First-principles data

OH-terminated α-cristobalite SiO2(101) (4.9 single silanols/nm²), etch step (*O)3SiF + H2O(g) → (*O)2SiF(OH) + *OH (H2O breaking the Si-O back bond), periodic surface cell, 1.63 nm² in area | transition-state theory on r²SCAN+rVV10 (remark: this method missed its lab check on barriers; a higher saddle may lie on the way) | log10 of the rate of crossing the barrier in s⁻¹ (from the gas at 1 Torr, per free site, 250 °C) -7.3 | log10 of the rate of crossing the barrier in s⁻¹ (from the gas at 1 Torr, per free site, 600 °C) -3.4 | log10 of the rate constant of crossing the barrier in s⁻¹ (from the adsorbed state, 25 °C) -14.5 | log10 of the rate constant of crossing the barrier in s⁻¹ (from the adsorbed state, 250 °C) -3.0 | log10 of the rate constant of crossing the barrier in s⁻¹ (from the adsorbed state, 600 °C) 3.1
amorphous InGaZnO4, O atom (bonded to 1 Ga and 2 Zn; 2.91 Å from the defect) at interstitial H (charge +1; as a hydroxyl; nearest metals Ga at 2.5 Å, Ga at 2.6 Å, In at 2.6 Å, Ga at 2.9 Å and Zn at 3.1 Å) | r²SCAN (remark: not checked against measurements; a learned potential made the glass; without the cell's charged background, about 0.2 eV higher per unit of positive charge; with the core hole its sign may differ) | initial-state O 1s binding-energy shift (relative to its element's mean in the defect-free film) -0.23 eV | initial-state O 1s binding-energy shift (relative to the same atom without the defect) 0.11 eV